Simulation summary

With HSE06 hybrid DFT, we obtain for Be on B's site next to C on B's site in BN (F-43m) (in its lowest form at each charge) (remark: the pair may not be bound; not checked against measurements) an ε(0/-2) − E_VBM at ΔV/V = +1.5% (hydrostatic) of 5.642 eV, a defect level E(0/-2) − E_v in the most stable orientation, uniaxially stressed along [110] to -1% strain of 5.698 eV and a defect level E(0/-2) − E_v in the most stable orientation, uniaxially stressed along [110] to +1% strain of 5.615 eV.